* CdAsO2F (P21/m): DFT (r2SCAN) effective electron mass along a* 0.69 m_e, electron effective mass along the b axis 1.0 m_e, effective electron mass in the c direction 1.5 m_e
* Gd3Rh2Ag (P4/mmm, No. 123): DFT (r2SCAN) absorption cross section per unit volume of a small sphere in water from 400 to 700 nm 20 μm²/μm³, absorption cross section per unit volume of a small sphere in water from 700 to 1350 nm 6.9 μm²/μm³